Calculated properties

Q: What does ωB97X-D3(BJ) give for gaseous HN3⁺ (doublet, cation of: hydrazoic acid)?
A: The shortest N-N bond length is 1.111 Å, the longest N-N bond length is 1.279 Å and the N-H bond length is 1.041 Å.